{"compound": "scandium tantalum nitride (ScTaN2)", "space_group": "P6_3/mmc, #194", "system": "partner: Cu(111), face: (0 0 1)", "method": "r²SCAN", "r²SCAN adhesion energy per unit area on copper (111) [J m-2]": 1.89}